ScGe2 in C2/m / SCAN+rVV10 (remark: doubtful: it includes the strain energy of another functional's geometry) / formation energy from the elements -0.44 eV per atom
HfSnSi2O8 in I-4m2 / LAK / formation energy from the elements -2.98 eV per atom